First-principles data

Formula	Symmetry	Case	Theory	Remark	Result
Fe4Mn3Ni4Pd3	P4mm	point defect Cu_Ni (site 4 of 4), doped with 25% copper	DFT (r2SCAN)	-	mean density of states in a window of roughly ±0.4 eV centred on EF 0.681 states/eV per atom; spin polarization P close to the Fermi level -57.60 %; total spin moment per cell 27.55 Bohr magnetons; largest single-site spin moment (m_max) 4.126 Bohr magnetons
La3O12Ti4	Amm2	point defect H_i (q = 0), 38-atom host supercell	WC	-	mean density of states in a window of roughly ±0.4 eV centred on EF 0.294 states/eV per atom
SnGe8Si3	Cm	neutral Ge vacancy (site 6 of 8), 24-atom cell, from the pure elements	r²SCAN+SOC	doubtful: it includes the strain energy of another functional's geometry	ΔEf 2.50 eV
NbMo3S3Se5	Cm	neutral Se vacancy (site 5 of 5), 24-atom cell	hybrid DFT (HSE06)	-	mean density of states in a window of roughly ±0.4 eV centred on EF 0.264 states/eV per atom
Al3Ni2Ru2Ti	Cm	point defect Mo_Ti, on 1 of 4 sublattice sites	DFT (r2SCAN)	-	substitution energy 2.30 eV
PtSbSr(11-20) surface	P-6m2	6.8 Å thick layer	DFT-PBEsol	-	surface formation energy 1.01 J/m^2
Cd5HgTe6	P31m	-	CAM-B3LYP	-	theoretical bandgap energy 3.61 eV
Pt5NiAs	Pmmm	-	PBEsol+DMFT	-	maximum long-time d-shell magnetic moment in the paramagnetic phase 0.601 Bohr magnetons; largest instantaneous d-shell magnetic moment 1.071 Bohr magnetons
Hg4SSe2Te	P1	In substituting for Hg (next to 1 S, 1 Se and 2 Te), 1 in 16	DFT (r2SCAN)	-	unit-cell edge length a 4.421 Å; lattice constant b 7.619 Å; lattice parameter c 7.642 Å; average of the 4 shortest interatomic distances from the doping site 2.685 Å; atomic volume change ΔΩ/Ω0 0.937 %
Co4Ga3Zn(110) surface	P4/mmm	6.0 Å thick layer	DFT-PBEsol	-	mean nearest-neighbour (NN) spacing 2.410 Å; film thickness (nucleus to nucleus) 4.358 Å; minimum interatomic distance 2.348 Å
EuPd3	-	thin (111)-oriented layer, thickness ≈ 7 Å, Sc substituted for the outermost Eu	DFT (r2SCAN)	-	theoretical bandgap energy 0.00 eV
SSe2Y2	Immm	-	DFT-PBEsol	without LO-TO splitting	highest-frequency Γ mode without LO–TO splitting 268 cm^-1